When tetragonal ZnIn2SiAs4 (I-4) is calculated with r²SCAN, the high-frequency dielectric constant ε∞ (r2SCAN) is 11.96.
We ran rev-vdW-DF2 on CaZnPbAs2 (P-3m1) and found that its atomic volume is 25.1 Å³/atom.